Relaxed structures from a DFT study of the etch step (*N)2(*NH)Sn(NH2) + HF(g) → (*N)2(*NH)SnF + NH3(g) (HF replacing NH2; Sn in place of the reacting Si atom) on β-Si3N4(0001) with 6.0 NH2 and 6.0 NH per nm²

They can include metastable forms, forms that only their symmetry keeps from distorting, and reference structures, such as a clean host or a free molecule. Many lattices were held, and may come from another functional. Learned potentials proposed many of the starting structures, and made any amorphous part.

A slab (1 F, 46 H, 69 N, 44 Si and 1 Sn atoms), relaxed in r2SCAN+rVV10 with the first 60 atoms held:
161
Lattice="13.1581 0 0 -6.5791 11.3953 0 0 0 25" pbc="T T F"
H 10.907 0.976 6
H 6.859 1.361 6
H 1.971 1.461 6
H 4.328 4.775 6
H 0.28 5.159 6
H 8.55 5.26 6
H -2.251 8.573 6
H 6.859 8.958 6
H 1.971 9.058 6
H 4.546 1.866 6.36
H -0.657 2.727 6.36
H 9.269 3.005 6.359
H -2.033 5.664 6.36
H 5.922 6.525 6.36
H 2.689 6.803 6.359
H 4.546 9.463 6.36
H -0.657 10.323 6.36
H -3.89 10.602 6.359
N 8.772 0 7.197
Si 10.487 0.212 7.197
Si 7.731 1.379 7.197
Si 1.52 2.207 7.197
N -0.203 2.392 7.197
N 4.609 2.426 7.197
N 8.752 2.779 7.197
N 2.193 3.798 7.197
Si 3.908 4.011 7.197
Si 1.152 5.177 7.197
Si 8.099 6.006 7.197
N -1.97 6.225 7.197
N 6.376 6.191 7.197
N 2.173 6.577 7.197
N -4.386 7.597 7.197
Si -2.672 7.809 7.197
Si 7.731 8.975 7.197
Si 1.52 9.804 7.197
N -0.203 9.989 7.197
N 4.609 10.023 7.197
N -4.406 10.375 7.197
N 4.386 0 8.649
N 10.985 1.02 8.649
N 1.97 1.372 8.649
N 6.783 1.406 8.649
Si 5.059 1.591 8.649
Si -1.152 2.42 8.649
Si 9.251 3.586 8.649
N -2.193 3.799 8.649
N 4.406 4.818 8.649
N 0.203 5.205 8.649
N 8.549 5.171 8.649
Si -1.52 5.389 8.649
Si 5.427 6.218 8.649
Si 2.672 7.384 8.649
N 4.386 7.597 8.649
N -2.173 8.617 8.649
N 1.97 8.969 8.649
N 6.782 9.003 8.649
Si 5.059 9.188 8.649
Si -1.152 10.017 8.649
Si -3.908 11.183 8.649
N 8.765 0.016 10.12
Si 10.486 0.209 10.103
Si 7.727 1.404 10.112
Si 1.498 2.206 10.085
N -0.225 2.405 10.111
N 4.612 2.416 10.097
N 8.751 2.804 10.1
Si 3.919 4.005 10.113
Si 1.16 5.194 10.12
Si 8.086 6.001 10.101
N -1.945 6.215 10.097
N 6.363 6.198 10.088
N 2.185 6.596 10.103
N 8.773 7.582 10.127
Si -2.665 7.796 10.105
Si 7.738 8.963 10.094
Si 1.512 9.82 10.094
N -0.211 9.98 10.09
N 4.618 10.02 10.092
N -4.36 10.323 10.059
N 2.195 3.797 10.172
N 1.978 1.267 11.416
Si 5.053 1.568 11.546
Si 5.428 6.233 11.549
Si 2.677 7.439 11.548
N 1.963 9.004 11.549
Si -1.148 9.979 11.548
Si -3.869 11.134 11.492
N 10.978 1.006 11.558
N 6.776 1.443 11.571
Si -1.177 2.409 11.583
Si 9.241 3.616 11.562
N -2.196 3.808 11.64
N 4.434 4.814 11.568
N 0.237 5.226 11.595
N 8.533 5.19 11.56
Si -1.494 5.386 11.559
N 4.398 7.621 11.64
N -2.175 8.594 11.563
N 6.81 9.053 11.56
Si 5.085 9.212 11.559
N -2.17 11.364 11.614
N 4.385 2.402 12.912
N 8.736 2.758 12.948
N -2.019 6.242 12.933
N 6.447 6.271 12.915
N -0.157 10.002 12.934
N 4.565 10.074 12.943
N -4.399 10.389 12.949
Si 10.451 0.244 13.028
Si 7.714 1.392 13.044
Si 8.137 6.05 13.015
N 2.176 6.621 12.957
Si 7.739 9 13.026
Si 1.534 9.824 13.019
N 8.747 0.015 13.138
N -0.294 2.396 13.051
Si 3.97 4.084 13.068
Si 1.153 5.26 13.081
Si -2.66 7.814 13.05
Sn 1.69 2.101 13.199
N -4.373 7.645 13.165
N 2.286 4.006 13.396
H 9.493 2.695 13.63
H -0.566 3.186 13.637
H -2.436 5.611 13.618
H 2.926 6.61 13.645
H 6.093 6.927 13.61
H 4.158 9.438 13.63
H -3.653 10.425 13.642
H -0.647 10.399 13.729
H 4.664 1.923 13.766
N 8.685 5.238 14.428
N 6.754 8.951 14.438
N 10.802 1.117 14.466
N 6.849 1.542 14.52
N 4.615 4.845 14.459
H 5.591 5.087 14.54
N 0.122 5.191 14.463
N -2.101 8.447 14.545
N 2.092 9.036 14.453
H 8.438 4.278 14.611
H -0.613 5.878 14.56
H 1.758 8.101 14.641
H -1.09 8.488 14.606
H 6.04 9.652 14.577
H 11.731 1.446 14.67
H 6.482 2.465 14.719
H 6.205 0.844 14.873
H -2.458 9.314 14.93
F 4.247 0.044 15.029
N 2.071 1.104 15.02
H 1.399 0.342 15.096
H 3.226 0.578 15.063
H 10.236 0.912 15.277
H 4.167 4.646 15.341
H 0.615 5.045 15.334
H 8.8 5.792 15.264
H 7.209 8.672 15.296
H 2.041 9.62 15.279
H 1.919 1.738 15.802

A slab (1 F, 46 H, 69 N, 44 Si and 1 Sn atoms), relaxed in r2SCAN+rVV10 with the first 60 atoms held:
161
Lattice="13.1581 0 0 -6.5791 11.3953 0 0 0 25" pbc="T T F"
H 10.907 0.976 6
H 6.859 1.361 6
H 1.971 1.461 6
H 4.328 4.775 6
H 0.28 5.159 6
H 8.55 5.26 6
H -2.251 8.573 6
H 6.859 8.958 6
H 1.971 9.058 6
H 4.546 1.866 6.36
H -0.657 2.727 6.36
H 9.269 3.005 6.359
H -2.033 5.664 6.36
H 5.922 6.525 6.36
H 2.689 6.803 6.359
H 4.546 9.463 6.36
H -0.657 10.323 6.36
H -3.89 10.602 6.359
N 8.772 0 7.197
Si 10.487 0.212 7.197
Si 7.731 1.379 7.197
Si 1.52 2.207 7.197
N -0.203 2.392 7.197
N 4.609 2.426 7.197
N 8.752 2.779 7.197
N 2.193 3.798 7.197
Si 3.908 4.011 7.197
Si 1.152 5.177 7.197
Si 8.099 6.006 7.197
N -1.97 6.225 7.197
N 6.376 6.191 7.197
N 2.173 6.577 7.197
N -4.386 7.597 7.197
Si -2.672 7.809 7.197
Si 7.731 8.975 7.197
Si 1.52 9.804 7.197
N -0.203 9.989 7.197
N 4.609 10.023 7.197
N -4.406 10.375 7.197
N 4.386 0 8.649
N 10.985 1.02 8.649
N 1.97 1.372 8.649
N 6.783 1.406 8.649
Si 5.059 1.591 8.649
Si -1.152 2.42 8.649
Si 9.251 3.586 8.649
N -2.193 3.799 8.649
N 4.406 4.818 8.649
N 0.203 5.205 8.649
N 8.549 5.171 8.649
Si -1.52 5.389 8.649
Si 5.427 6.218 8.649
Si 2.672 7.384 8.649
N 4.386 7.597 8.649
N -2.173 8.617 8.649
N 1.97 8.969 8.649
N 6.782 9.003 8.649
Si 5.059 9.188 8.649
Si -1.152 10.017 8.649
Si -3.908 11.183 8.649
N 8.765 0.017 10.122
Si 10.486 0.209 10.103
Si 7.727 1.404 10.113
Si 1.499 2.206 10.084
N -0.224 2.406 10.11
N 4.611 2.416 10.097
N 8.751 2.804 10.101
Si 3.919 4.005 10.113
Si 1.16 5.194 10.12
Si 8.087 6 10.101
N -1.946 6.214 10.097
N 6.363 6.198 10.087
N 2.186 6.596 10.103
N 8.773 7.582 10.127
Si -2.665 7.795 10.105
Si 7.738 8.963 10.094
Si 1.512 9.82 10.094
N -0.211 9.981 10.09
N 4.617 10.02 10.092
N -4.36 10.323 10.059
N 2.195 3.797 10.172
N 1.979 1.266 11.415
Si 5.051 1.567 11.546
Si 5.429 6.234 11.549
Si 2.677 7.44 11.547
N 1.962 9.005 11.549
Si -1.148 9.979 11.548
Si -3.869 11.134 11.492
N 10.979 1.007 11.558
N 6.774 1.443 11.571
Si -1.175 2.409 11.583
Si 9.242 3.616 11.563
N -2.196 3.807 11.641
N 4.435 4.815 11.568
N 0.237 5.226 11.595
N 8.533 5.189 11.56
Si -1.494 5.385 11.559
N 4.398 7.622 11.639
N -2.175 8.594 11.563
N 6.809 9.055 11.56
Si 5.085 9.213 11.56
N -2.17 11.364 11.614
N 4.379 2.399 12.913
N 8.737 2.757 12.949
N -2.019 6.241 12.933
N 6.448 6.274 12.914
N -0.157 10.003 12.934
N 4.564 10.073 12.944
N -4.4 10.39 12.95
Si 10.451 0.244 13.027
Si 7.713 1.393 13.044
N -0.288 2.395 13.049
Si 8.137 6.051 13.015
N 2.176 6.622 12.957
Si 7.739 9.001 13.026
Si 1.534 9.825 13.019
N 8.747 0.016 13.138
Si 3.972 4.085 13.069
Si 1.154 5.261 13.081
Si -2.659 7.814 13.051
Sn 1.698 2.103 13.198
N -4.372 7.646 13.165
N 2.289 4.009 13.398
H 9.497 2.689 13.628
H -0.56 3.185 13.636
H -2.437 5.61 13.617
H 2.927 6.611 13.645
H 6.095 6.934 13.606
H 4.152 9.437 13.628
H -3.655 10.428 13.645
H -0.647 10.404 13.728
H 4.679 1.931 13.766
N 8.682 5.238 14.427
N 6.753 8.948 14.437
N 10.806 1.126 14.46
N 6.843 1.538 14.516
N 4.624 4.842 14.458
H 5.6 5.088 14.529
N 0.122 5.193 14.463
N -2.101 8.447 14.545
N 2.092 9.035 14.453
H 8.444 4.275 14.605
H -0.613 5.88 14.558
H 1.759 8.099 14.637
H -1.09 8.492 14.606
H 6.04 9.649 14.578
H 11.742 1.445 14.651
H 6.499 2.462 14.745
H 6.202 0.841 14.875
H -2.463 9.313 14.932
N 2.073 1.11 15.023
F 4.243 0.037 15.052
H 1.392 0.356 15.11
H 3.221 0.577 15.073
H 10.261 0.9 15.279
H 4.186 4.635 15.343
H 0.616 5.051 15.334
H 8.809 5.788 15.264
H 7.212 8.669 15.294
H 2.04 9.617 15.28
H 1.931 1.753 15.799

A slab (1 F, 46 H, 69 N, 44 Si and 1 Sn atoms), relaxed in r2SCAN+rVV10 with the first 60 atoms held:
161
Lattice="13.1581 0 0 -6.5791 11.3953 0 0 0 25" pbc="T T F"
H 10.907 0.976 6
H 6.859 1.361 6
H 1.971 1.461 6
H 4.328 4.775 6
H 0.28 5.159 6
H 8.55 5.26 6
H -2.251 8.573 6
H 6.859 8.958 6
H 1.971 9.058 6
H 4.546 1.866 6.36
H -0.657 2.727 6.36
H 9.269 3.005 6.359
H -2.033 5.664 6.36
H 5.922 6.525 6.36
H 2.689 6.803 6.359
H 4.546 9.463 6.36
H -0.657 10.323 6.36
H -3.89 10.602 6.359
N 8.772 0 7.197
Si 10.487 0.212 7.197
Si 7.731 1.379 7.197
Si 1.52 2.207 7.197
N -0.203 2.392 7.197
N 4.609 2.426 7.197
N 8.752 2.779 7.197
N 2.193 3.798 7.197
Si 3.908 4.011 7.197
Si 1.152 5.177 7.197
Si 8.099 6.006 7.197
N -1.97 6.225 7.197
N 6.376 6.191 7.197
N 2.173 6.577 7.197
N -4.386 7.597 7.197
Si -2.672 7.809 7.197
Si 7.731 8.975 7.197
Si 1.52 9.804 7.197
N -0.203 9.989 7.197
N 4.609 10.023 7.197
N -4.406 10.375 7.197
N 4.386 0 8.649
N 10.985 1.02 8.649
N 1.97 1.372 8.649
N 6.783 1.406 8.649
Si 5.059 1.591 8.649
Si -1.152 2.42 8.649
Si 9.251 3.586 8.649
N -2.193 3.799 8.649
N 4.406 4.818 8.649
N 0.203 5.205 8.649
N 8.549 5.171 8.649
Si -1.52 5.389 8.649
Si 5.427 6.218 8.649
Si 2.672 7.384 8.649
N 4.386 7.597 8.649
N -2.173 8.617 8.649
N 1.97 8.969 8.649
N 6.782 9.003 8.649
Si 5.059 9.188 8.649
Si -1.152 10.017 8.649
Si -3.908 11.183 8.649
N 8.766 0.014 10.125
Si 10.488 0.209 10.103
Si 7.729 1.402 10.109
Si 1.498 2.202 10.094
N -0.227 2.403 10.112
N 4.611 2.413 10.099
N 8.751 2.803 10.099
Si 3.915 4.004 10.113
Si 1.158 5.191 10.118
Si 8.085 6.001 10.1
N -1.95 6.215 10.096
N 6.365 6.2 10.086
N 2.185 6.592 10.099
N 8.774 7.584 10.134
Si -2.664 7.794 10.099
Si 7.74 8.968 10.095
Si 1.513 9.816 10.094
N -0.21 9.981 10.087
N 4.619 10.021 10.091
N -4.356 10.327 10.064
N 2.191 3.794 10.166
N 1.969 1.266 11.438
Si 5.424 6.229 11.545
Si 2.68 7.428 11.546
N 1.963 8.993 11.545
Si -1.14 9.985 11.548
Si -3.871 11.137 11.505
N 10.975 1.009 11.559
N 6.779 1.438 11.567
Si 5.054 1.574 11.554
Si -1.183 2.416 11.582
Si 9.239 3.615 11.559
N -2.203 3.815 11.636
N 4.429 4.816 11.562
N 0.23 5.234 11.59
N 8.527 5.187 11.56
Si -1.496 5.392 11.561
N 4.398 7.619 11.632
N -2.166 8.597 11.553
N 6.808 9.051 11.558
Si 5.084 9.208 11.555
N -2.166 11.366 11.632
N 4.428 2.42 12.917
N 8.737 2.744 12.943
N -2.029 6.253 12.938
N 6.438 6.275 12.911
N -0.153 9.99 12.939
N 4.566 10.069 12.938
Si 10.457 0.239 13.026
Si 7.715 1.378 13.027
Si 8.122 6.042 13.012
N 2.183 6.611 12.955
Si -2.673 7.83 13.02
Si 7.732 8.996 13.026
Si 1.543 9.808 13.014
N -4.38 10.369 12.959
N -0.316 2.415 13.052
Si 3.963 4.086 13.067
Si 1.159 5.249 13.071
N 8.752 0.006 13.159
Sn 1.659 2.085 13.237
N -4.379 7.632 13.183
N 2.277 3.988 13.352
H 9.491 2.685 13.631
H -0.58 3.216 13.628
H -2.458 5.62 13.616
H 2.942 6.57 13.635
H 6.072 6.915 13.615
H 4.162 9.43 13.625
H -3.579 10.231 13.582
H -0.512 10.664 13.616
H 4.603 1.939 13.795
N 6.733 1.3 14.442
N 8.665 5.208 14.423
N -2.236 8.739 14.425
N 6.737 8.946 14.433
N 2.114 9.015 14.44
N 10.819 1.114 14.467
H 8.371 4.247 14.544
N 4.576 4.882 14.46
H 5.571 5.054 14.505
N 0.125 5.184 14.453
H -0.588 5.894 14.546
H 11.765 1.434 14.615
H 1.799 8.072 14.618
H -1.254 8.927 14.574
H 6.056 9.681 14.567
H 6.185 2.071 14.797
H 1.969 0.196 14.962
N 2.049 1.204 15.081
H 7.147 0.804 15.219
H 10.37 0.776 15.307
H 4.25 4.427 15.307
H 0.624 5.037 15.321
H 8.593 5.731 15.286
H -2.685 8.426 15.276
H 7.207 8.7 15.293
H 2.08 9.583 15.276
H 3.312 1.693 15.621
H 1.31 1.487 15.721
F 4.19 2.123 15.94
